Formula	System	Theory	Mean travel of the anions relative to the cations [Å]	Effective charge of an anion over its travel [e]
w-AlN:(Hf,C) with Hf substituting 2.08% of cations and C substituting 2.08% of anions	zero stress, one Al₄₇HfCN₄₇ SQS supercell, coherent switching path through the planar layered-hexagonal structure	r2SCAN+rVV10	1.158	-2.99
polar orthorhombic (Pca21) Hf₀.₅Zr₀.₅O₂ with Ba on 3.12% of the cation sites and compensating vacancies on 1.56% of the O sites	(001) film, -3% biaxial strain, Zr₁₆Hf₁₅BaO₆₃ SQS cell, homogeneous polarization switching via Pbcm with O crossing the cation planes	r2SCAN+rVV10	0.646	-1.95
polar orthorhombic (Pca21) HfO₂ with Gd on 6.25% of the cation sites and compensating vacancies on 1.56% of the O sites	(001) film, -3% biaxial strain, Hf₃₀Gd₂O₆₃ SQS cell, homogeneous polarization switching via Pbcm with O crossing the cation planes	r2SCAN+rVV10	0.688	-1.96